ordered Cd₀.₅Zn₀.₅WO₄ [P2, monoclinic] by DFT (LDA) (remark: doubtful: it includes the strain energy of another functional's geometry) → E_form -2.21 eV/atom